We ran DFT-r2SCAN on Ba2ScTaS6 (P2_1/c, #14) and found that its centre of the most intense infrared absorption band is 115 1/cm, its integrated molar absorption coefficient of the strongest IR band is 1819 km/mol, its IR intensity summed over all modes is 12673 km/mol and its maximum polar LO phonon wavenumber is 390 1/cm. When Cu4Ge3SiO12 (Pmm2, #25) is calculated with r²SCAN+rVV10 and HSE06, the centre of the most intense infrared absorption band is 766 1/cm, the integrated molar absorption coefficient of the strongest IR band is 2031 km/mol, the IR intensity summed over all modes is 10752 km/mol and the maximum polar LO phonon wavenumber is 1054 1/cm. We ran r²SCAN+rVV10 and r²SCAN on vacancy-ordered double perovskite Cs2TeCl6 and found that its centre of the most intense infrared absorption band is 241 1/cm, its integrated molar absorption coefficient of the strongest IR band is 1380 km/mol, its IR intensity summed over all modes is 1514 km/mol and its maximum polar LO phonon wavenumber is 290 1/cm. When apatite-type Ba5Os3O15Cl is calculated with r²SCAN and HSE06, the centre of the most intense infrared absorption band is 688 1/cm, the integrated molar absorption coefficient of the strongest IR band is 4665 km/mol, the IR intensity summed over all modes is 11645 km/mol and the maximum polar LO phonon wavenumber is 946 1/cm.